First-principles data

Q: What does PET-MAD-S 1.6+D3(BJ) (machine-learned potential) give for SeS₂ (space group C2) ((010) plane strained biaxially by +2%, remaining dimensions unchanged) (remark: doubtful: it relaxed to a cell whose proportions differ from the given one's by over 8%)?
A: The E_strained − E_unstrained is 4.389 meV/atom and the average in-plane stress (tensile positive) is 1.181 GPa.

Q: What does PET-OMat-S (machine-learned potential) give for WFeCu₂Sb₂ (space group P4mm) ([110] axis strained uniaxially by +4.5%)?
A: The E_strained − E_unstrained is 14.58 meV/atom and the uniaxial stress σ (positive in tension) is 5.992 GPa.

Q: What does PBEsol give for an isolated sheet of InSe (+3% in-plane biaxial strain)?
A: The E_strained − E_unstrained is 8.855 meV/atom and the mean normal membrane stress (tension positive) is 0.949 N/m.

Q: What does PET-MAD-S 1.6 (machine-learned potential) give for ordered MgSe₀.₇₅Te₀.₂₅ (space group P3m1) ([11̄00] axis strained uniaxially by +0.8%)?
A: The E_strained − E_unstrained is 0.238 meV/atom and the uniaxial stress σ (positive in tension) is 0.353 GPa.

Q: What does PET-OMAD-S+D3(BJ) (machine-learned potential) give for InAlPAs (space group Pm) ([010] axis strained uniaxially by +1.5%)?
A: The E_strained − E_unstrained is 1.322 meV/atom and the uniaxial stress σ (positive in tension) is 1.231 GPa.

Task: estimate the HSE06 result for YSc₂InN₄ (space group P2/m) (shear strain of +4.5% between the [100] and [010] directions) (remark: doubtful: it includes the strain energy of another functional's geometry).
Answer: E_strained − E_unstrained 11.22 meV/atom

Task: estimate the PBEsol result for an isolated sheet of MoO₂ (+1% in-plane biaxial strain).
Answer: E_strained − E_unstrained 4.680 meV/atom and mean normal membrane stress (tension positive) 3.253 N/m

Q: What does PBE+D3(BJ) give for AuHO (space group Aem2) (-1.6% (100) biaxial strain)?
A: The E_strained − E_unstrained is 1.596 meV/atom and the average in-plane stress (tensile positive) is -1.037 GPa.

Q: What does PBE+D3(BJ) give for Pt3TeSe5 (space group P3m1) (+3% biaxial strain in the (0001) plane)?
A: The E_strained − E_unstrained is 19.87 meV/atom and the average in-plane stress (tensile positive) is 5.154 GPa.

Q: What does PBEsol give for ordered Ga₀.₈₇₅Al₀.₁₂₅N (space group P3m1) (-1% (0001) biaxial strain)?
A: The E_strained − E_unstrained is 3.214 meV/atom and the average in-plane stress (tensile positive) is -4.497 GPa.

Q: What does GFN1-xTB (tight binding) give for PbSi₅N₈ (space group R3̄m) ((0001) plane strained biaxially by +1.5%, remaining dimensions unchanged)?
A: The E_strained − E_unstrained is 6.893 meV/atom and the average in-plane stress (tensile positive) is 7.301 GPa.

Q: What does MEAM (force field) give for FeCoNi2 (space group Pmm2) (-1.2% biaxial strain in the (100) plane)?
A: The E_strained − E_unstrained is 3.001 meV/atom and the average in-plane stress (tensile positive) is -3.629 GPa.

Q: What does PBE+D3(BJ) give for SnSSe (space group Cm) (+2.4% (100) biaxial strain)?
A: The E_strained − E_unstrained is 5.760 meV/atom and the average in-plane stress (tensile positive) is 1.522 GPa.

Q: What does SevenNet-l3i5 (machine-learned potential) give for monoclinic NiWO₄ ([100] axis strained uniaxially by +3%) (remark: not the ground state)?
A: The E_strained − E_unstrained is 3.967 meV/atom and the uniaxial stress σ (positive in tension) is 3.804 GPa.

Task: estimate the AM05 result for ordered Cd₀.₅Mg₀.₅S (space group R3m) (+0.5% (0001) biaxial strain).
Answer: E_strained − E_unstrained 0.378 meV/atom and average in-plane stress (tensile positive) 0.489 GPa

Q: What does vdW-DF-cx give for In₅N₂P₃ (space group Imm2) (under uniaxial strain of -2.25% in the [100] direction, other dimensions fixed)?
A: The E_strained − E_unstrained is 4.528 meV/atom and the uniaxial stress σ (positive in tension) is -3.062 GPa.

Q: What does rSCAN give for ordered Sn₀.₅Ge₀.₁₂₅Si₀.₃₇₅ (space group Pmm2) (-1.2% (010) biaxial strain)?
A: The E_strained − E_unstrained is 3.337 meV/atom and the average in-plane stress (tensile positive) is -1.634 GPa.

Task: estimate the Stillinger-Weber (force field) result for an isolated sheet of ordered W₀.₅Mo₀.₅S₂ (-0.5% in-plane biaxial strain).
Answer: E_strained − E_unstrained 0.645 meV/atom and mean normal membrane stress (tension positive) -0.743 N/m

Q: What does PBEsol give for ordered W₀.₅Mo₀.₅O₃ (space group P4cc) ((001) plane strained biaxially by -2.25%, remaining dimensions unchanged)?
A: The E_strained − E_unstrained is 8.551 meV/atom and the average in-plane stress (tensile positive) is -4.649 GPa.

Q: What does MACE-MPA-0 (machine-learned potential) give for Sc₂GaAlO₆ (space group Cm) ([100] axis strained uniaxially by -1%)?
A: The E_strained − E_unstrained is 0.454 meV/atom and the uniaxial stress σ (positive in tension) is -1.314 GPa.

Task: estimate the MACE-MPA-0+D3(BJ) (machine-learned potential) result for KLaSn₂O₆ (space group P4/mmm) (shear strain of +4.5% between the [110] and [001] directions).
Answer: E_strained − E_unstrained 6.413 meV/atom and shear stress 3.377 GPa

Q: What does PBE give for WRuO₄ (space group Cmmm) (-3% (010) biaxial strain) (remark: doubtful)?
A: The E_strained − E_unstrained is 43.75 meV/atom.

Q: What does PET-MAD-S 1.6 (machine-learned potential) give for 2H-CuInO₂ (space group P6₃/mmc) (-1.6% (112̄0) biaxial strain)?
A: The E_strained − E_unstrained is 5.877 meV/atom and the average in-plane stress (tensile positive) is -4.364 GPa.

Q: What does rigid-ion Morse (force field) give for CrFe3O6 (space group R3) (+1% biaxial strain in the (0001) plane)?
A: The E_strained − E_unstrained is 2.377 meV/atom and the average in-plane stress (tensile positive) is 3.939 GPa.

Q: What does SevenNet-0 (machine-learned potential) give for ordered Ta₀.₈Nb₀.₂C (space group R3̄m) ([0001] axis strained uniaxially by -2%)?
A: The E_strained − E_unstrained is 3.510 meV/atom and the uniaxial stress σ (positive in tension) is -4.915 GPa.

Q: What does PBE give for SnGeSi₄O₁₂ (space group C2) (-1% (001) biaxial strain)?
A: The E_strained − E_unstrained is 1.128 meV/atom and the average in-plane stress (tensile positive) is -0.921 GPa.

Task: estimate the GFN1-xTB (tight binding) result for columbite TiO₂ (+0.5% (010) biaxial strain).
Answer: E_strained − E_unstrained 0.413 meV/atom and average in-plane stress (tensile positive) 1.436 GPa

Q: What does TPSS give for ScPb₂NbO₆ (space group Pmm2) ([010] axis strained uniaxially by +0.8%)?
A: The E_strained − E_unstrained is 0.421 meV/atom and the uniaxial stress σ (positive in tension) is 1.441 GPa.

Q: What does PBEsol give for an isolated sheet of SbVC₂ (+2.4% in-plane biaxial strain)?
A: The E_strained − E_unstrained is 17.79 meV/atom and the mean normal membrane stress (tension positive) is 5.111 N/m.

Task: estimate the PET-OMat-S (machine-learned potential) result for InGa₃P₃Sb (space group Pmm2) ([100] axis strained uniaxially by -2.4%).
Answer: E_strained − E_unstrained 3.288 meV/atom and uniaxial stress σ (positive in tension) -1.812 GPa

Q: What does MACE-MPA-0 (machine-learned potential) give for Ba₂ZrTiO₆ (space group P4/mmm) ([110] axis strained uniaxially by +1.5%)?
A: The E_strained − E_unstrained is 2.279 meV/atom and the uniaxial stress σ (positive in tension) is 3.398 GPa.

Task: estimate the PET-MAD-S 1.6+D3(BJ) (machine-learned potential) result for InGa₂AlSe₄ (space group P3m1) (+2% (0001) biaxial strain).
Answer: E_strained − E_unstrained 6.812 meV/atom and average in-plane stress (tensile positive) 2.064 GPa